Calculated properties

VSeBr [C2/m] was studied in r²SCAN + spin-orbit coupling, where its magnetic anisotropy constant equals 0.10 MJ/m³ and its magnetic anisotropy energy equals 0.045 meV per magnetic atom.

Co3Ni2Rh2 [C2/m] was studied in r²SCAN + spin-orbit coupling, where its magnetic anisotropy constant equals 0.63 MJ/m³, its magnetic anisotropy energy equals 0.065 meV per magnetic atom, its magnetic anisotropy field equals 1.2 T, its magnetic hardness parameter equals 0.67 and its bound on the energy product equals 349 kJ/m³.

Within r²SCAN + spin-orbit coupling, V₃Ru₃Ir₂ [Pmmm] is found to have a magnetic anisotropy constant of 0.082 MJ/m³ and a magnetic anisotropy energy of 0.055 meV per magnetic atom.

Sc₅Co₂In₂Ga [P4/mbm] was studied in r²SCAN + spin-orbit coupling, where its magnetic anisotropy constant equals -0.095 MJ/m³ and its magnetic anisotropy energy equals -0.058 meV per magnetic atom.

B20 FeGe was studied in r²SCAN + spin-orbit coupling, where its magnetic anisotropy constant equals 0.062 MJ/m³ and its magnetic anisotropy energy equals 0.010 meV per magnetic atom.

Within r²SCAN + spin-orbit coupling, Co₂Te₃ [R-3c] is found to have a magnetic anisotropy constant of 0.85 MJ/m³, a magnetic anisotropy energy of 0.28 meV per magnetic atom, a magnetic anisotropy field of 9.8 T, a magnetic hardness parameter of 4.73 and a bound on the energy product of 9 kJ/m³.

V₅Ru₆Pd [Immm] was studied in r²SCAN + spin-orbit coupling, where its magnetic anisotropy constant equals 0.12 MJ/m³ and its magnetic anisotropy energy equals 0.029 meV per magnetic atom.

Within r²SCAN + spin-orbit coupling, Ni6PtSb [P-6m2] is found to have a magnetic anisotropy constant of -4.49 MJ/m³ and a magnetic anisotropy energy of -0.39 meV per magnetic atom.